orthorhombic CuBiTeCl2 [No. 63]; optB88-vdW; shear modulus (Hill average): 12.36 GPa; Young's modulus (Hill average): 32.73 GPa; Poisson's ratio (Hill average): 0.324
tetragonal ordered PbHf0.5Ti0.5O3 [No. 99]; WC; hole mass (harmonic mean over directions): 0.531 m_e
orthorhombic Ti2NbAl5 [No. 25]; r²SCAN; density of states within about 0.2 eV of the Fermi level: 0.435 states/eV per atom
Ga3N2P [P3m1], -3% biaxial strain in the (0001) plane; GGA-PBEsol; volume: 13 Å³/atom
orthorhombic PdCoSi2 [No. 26]; GGA-PBEsol; density of states within about 0.2 eV of the Fermi level: 0.296 states/eV per atom
Ga4TeSe3 [P3m1], +0.5% uniaxial strain along [0001]; PBE+D3(BJ); volume: 26 Å³/atom
rhombohedral Ca2N (dicalcium nitride) [No. 166]; DFT-LDA; density of states within about 0.2 eV of the Fermi level: 0.308 states/eV per atom; mean Fermi velocity: 4.528 10⁵ m/s
trigonal ordered CuIn0.5Al0.5O2 [No. 164]; GGA-PBEsol; elastic constant C33: 450.0 GPa; elastic constant C44: 24.09 GPa
tetragonal InNaO [No. 123], +1.2% (001) biaxial strain; GGA-PBEsol; strain normal to the (001) plane: -0.235 %
tetragonal Co2HfSi2 [No. 139], [001] axis strained by +2.4%, remaining dimensions unchanged; GGA-PBEsol (remark: without LO-TO splitting); highest zone-center phonon: 502 cm-1
monoclinic LaYTa2O8 [No. 3], +1.6% (001) biaxial strain; SevenNet-l3i5 (machine-learned potential); volume: 14 Å³/atom
ordered ZrSe1.5Te0.5, 2D sheet, fixed Mo2Se3Te cell; GGA-PBE; mean distance to the nearest neighbour: 2.673 Å; height between the outermost atoms: 3.988 Å; mean distance from the Zr site to its 6 nearest neighbours: 2.725 Å
trigonal In2AlN2As [No. 156]; GGA-PBEsol (remark: without LO-TO splitting); highest zone-center phonon: 743 cm-1
As2SeTe2, 2D sheet; HSEsol; electron affinity: 4.1 eV
tetragonal La2CdSiO6 [No. 123]; optB88-vdW (remark: doubtful: it includes the strain energy of another functional's geometry); formation energy: -2.8 eV/atom
orthorhombic ordered Ba0.5Sr0.5ZrO3 [No. 38], [100], [010] shear strain component = +2.25%; rigid-ion Morse (force field) (remark: doubtful); energy relative to the unstrained cell: 1.744 meV/atom; shear stress: 1.703 GPa